| compound | symmetry | system | functional | remark | magnetic moment [μB/atom] |
|---|---|---|---|---|---|
| CoRuMnV(110) surface | F-43m, No. 216 | film thickness 6.2 Å | PBEsol | doubtful | 0.92 |
| FePd4Co4 | C2/m | - | r²SCAN | - | 1.37 |
| MnAgSe2(11-20) surface | P-3m1, No. 164 | film thickness 7.5 Å | r²SCAN | - | 1.00 |
| MnCuSrSe3(010) surface | P2_1/m, No. 11 | film thickness 3.9 Å | BEEF-vdW | - | 0.67 |
| Ga2CrS4 | P-3m1, No. 164 | - | sX-LDA | - | 0.57 |
| Co3Fe2Ge | P-3m1, No. 164 | - | HSE06 | - | 1.83 |
| VSnSSe3 | Pm | sheet, 2 layers | r2SCAN+D3(BJ) | doubtful: the cells may differ in a second way, such as a distortion that only some of them made, so their differences needn't come from the stated change | 0.19 |
| ZnPrSbO(100) surface | P4/nmm, No. 129 | film thickness 8.2 Å | PBEsol | - | 0.53 |
| Cs2VF4 | I4/mmm | (100) surface, 6.3 Å film | HSE06 | not the ground state | 0.43 |
| NiPt2Fe3(110) surface | P4/mmm, No. 123 | film thickness 11.2 Å | HISS | - | 1.93 |
| Cr3RbCs2Se6 | Cm, No. 8 | - | HSE06 | - | 0.75 |
| CrMn2CGe(100) surface | I4/mcm, No. 140 | film thickness 7.8 Å | vdW-DF | - | 1.12 |